First-principles data

[r²SCAN+SOC] Ir-Rh compound Ir4Rh (space group R-3m), (10-11)-oriented surface, 4.7 Å thin film: mean density of states in a window of roughly ±0.2 eV centred on E_F = 1.315 states/eV per atom
[HSE] Ti-V-Mo compound TiV2Mo (space group F-43m): mean density of states in a window of roughly ±0.2 eV centred on E_F = 1.360 states/eV per atom, average v_F = 4.478 10⁵ m/s
[GAM] cadmium mercury oxide Cd3HgO4 (space group Pmn21), (010)-oriented surface, 12.7 Å thin film: computed VBM–CBM gap = 0.30 eV
[DFT-LDA] Nb-V-Mo compound Nb4V2Mo3 (space group P-3m1): mean density of states in a window of roughly ±0.2 eV centred on E_F = 1.027 states/eV per atom
[HSEsol] titanium tantalum nitride Ti3TaN (space group Pm-3m): atomic volume = 14.0 Å3/atom
[r²SCAN+SOC] In3Ga2Te5 (space group I4/mmm), (110) surface, 12.1 Å film: vacuum work function = 4.51 eV
[r²SCAN] La3Sb2S (space group P-3m1), (10-10)-oriented surface, 15.3 Å thin film: vacuum work function = 2.97 eV
[r²SCAN] hafnium copper germanide Hf2CuGe (space group P21/m), (001)-oriented surface, 14.0 Å thin film: mean density of states in a window of roughly ±0.2 eV centred on E_F = 0.725 states/eV per atom
[PET-OMAD-S (machine-learned potential)] Hf-Ti-Bi compound HfTiBi (space group Pnma): Voigt–Reuss–Hill shear modulus = 50.59 GPa, E_VRH = 131.6 GPa, Poisson's ratio (Voigt–Reuss–Hill average) = 0.301, longitudinal wave velocity of the polycrystalline aggregate = 3.918 km/s, transverse sound velocity v_t of the polycrystalline aggregate = 2.091 km/s, elastic Debye temperature θ_D = 252.8 K
[r²SCAN+D3(BJ)+SOC] TiPo (space group P63/mmc), (11-20)-oriented surface, 9.3 Å thin film (remark: doubtful: it includes the strain energy of another functional's geometry): γ_surf = 0.85 J/m2
[r²SCAN-L] calcium scandium oxide CaSc2O4 (space group Cmcm), In_Ca, 1 in every 6 substituted (remark: doubtful: it includes the strain energy of another functional's geometry): energy of substitution = 5.27 eV
[r²SCAN] MgZn3Ge2Si2O12 (space group P1) (remark: doubtful): m_h* (harmonic average over directions) = 3.110 m0
[HSE] Hf-Cr-Ir compound Hf2CrIr (space group P4/mmm): bulk modulus B = 163 GPa
[PET-OMat-S (machine-learned potential)] Mg-Cu-Al compound Mg14CuAl (space group P-6m2), Al_Mg (q = 0) (next to 2 Cu and 10 Mg), 48-site supercell, all Δμ = 0 relative to the elemental phases: formation enthalpy = 0.00 eV
[DFT-LDA] Nb-Rh-Al compound NbRh2Al (space group P4/mmm): mean density of states in a window of roughly ±0.2 eV centred on E_F = 0.554 states/eV per atom, average v_F = 5.637 10⁵ m/s
[HSE] HfZrAsP (space group P-6m2), (11-20)-oriented surface, 5.5 Å thin film: computed VBM–CBM gap = 0.00 eV
[r²SCAN] strontium copper zinc germanide SrCuZnGe2, thin (100)-oriented layer, ~9 Å thick, indexed on the ordered crystal's axes, outermost Zn replaced by In: computed VBM–CBM gap = 0.00 eV
[SevenNet-l3i5 (machine-learned potential)] Rh-Pd-Ni-Al compound RhPdNiAl (space group F-43m): enthalpy of formation = -0.52 eV atom⁻¹
[HSE] Ca9TeSe2C9 (space group P-62m): computed VBM–CBM gap = 1.84 eV
[HSE] nickel rhodium fluoride NiRhF6 (space group R-3): computed HOMO-LUMO energy gap ΔE_HL = 2.013 eV, largest single-site spin moment (m_max) = 1.790 μ_B
[GGA-PBEsol] Nb14WZn (space group P4/mmm), neutral Nb vacancy (site 1 of 5), 32-atom cell: mean density of states in a window of roughly ±0.4 eV centred on E_F = 1.078 states/eV per atom
[GGA-PBEsol] Ta2AlC MAX phase (space group P63/mmc), Cd_Al, 1 in every 8 substituted: mean density of states in a window of roughly ±0.4 eV centred on E_F = 0.326 states/eV per atom
[GGA-PBEsol] Hf-Zr-Ag compound HfZr2Ag (space group P4/mmm), (110)-oriented surface, 4.4 Å thin film: γ_surf = 1.69 J/m2
[r²SCAN] Pd2AgZn6 (space group P-62m), (10-10) surface, 19.2 Å film: mean density of states in a window of roughly ±0.2 eV centred on E_F = 0.308 states/eV per atom
[mTASK] magnesium cadmium zinc telluride MgCdZnTe3 (space group Imm2), (010)-oriented surface, 4.5 Å thin film: VBM depth below vacuum = 5.76 eV
[MS-PBEl] InSb2Te4 (space group R-3m), free-standing 2D crystal, 2-layer: mean density of states in a window of roughly ±0.2 eV centred on E_F = 0.441 states/eV per atom
[r²SCAN+D3(BJ)-ATM] Y6Bi2Sb3Te (space group C2/m), Sb_i (q = 0), 36-site supercell, all Δμ = 0 relative to the elemental phases (remark: doubtful: it includes the strain energy of another functional's geometry): formation enthalpy = 3.48 eV
[HSE] scandium indium gallium nitride Sc2In3GaN6 (space group C2/m), Vac_N (q = 0) (next to 4 In and 2 Sc), 36-atom supercell: computed widest DOS gap near the Fermi level E_F = 0.886 eV, computed HOMO-LUMO energy gap ΔE_HL = 0.000 eV
[DFT-LDA] W4MoS6Te4 (space group Cm), free-standing 2D crystal, 2-layer (remark: doubtful): VBM depth below vacuum = 4.50 eV
[MS-PBEl] Ti6PdAu (space group Pm-3), Zn substituting for Pd, 1 in 4 (remark: doubtful: it includes the strain energy of another functional's geometry): energy of substitution = 0.94 eV
[GGA-PBEsol] RbSbTe2 (space group R3m), (11-20)-oriented surface, 8.9 Å thin film: γ_surf = 0.24 J/m2
[HSE] vanadium gallium oxide VGaO2 (space group R-3m), (11-20)-oriented surface, 5.5 Å thin film: vacuum work function = 4.16 eV